Simulation summary

Calculations on a magnesium substitutional on gallium adjacent to a beryllium substitutional on gallium in gallium nitride (GaN) (charge -1, spin 1/2, about C1 symmetry, nucleus: Ga with 4 N at 1.94 to 1.96 Å, 3.44 Å from the atom with the most spin) with HSE06 (remark: the sign means little, as η is near 1) yield a CQ(⁶⁹Ga) of -6.11 MHz and a quadrupole asymmetry parameter of 0.92.